Calculated properties

At the DFT (r2SCAN) level, an osmium substitutional on silicon in hexagonal NbSi2 (P6_222, no. 180) shows a partial charge on osmium from Bader analysis of -1.08 e, an Os site moment, m(Os) of 0 μ_B, a trace of the relaxation volume tensor of 4.1 Å³, a shortest Os-Si interatomic distance of 2.54 Å and a shortest Os-Nb interatomic distance of 2.66 Å.